DFT results

## rhombohedral perovskite lanthanum aluminium oxide
optB88-vdW results
me*: 0.85 m_e

## strontium aluminum niobate (Sr2AlNbO6) [P4/mmm, no. 123]
PBE results
me*: 0.41 m_e

## PbSrTi2O6 [P4/mmm], at 5 GPa
revTPSS results
remark: doubtful
me*: 0.60 m_e

## Cd3Br4Cl2 [P-1, no. 2], under biaxial strain of -2.4% in the (100) plane
LDA results
me*: 0.26 m_e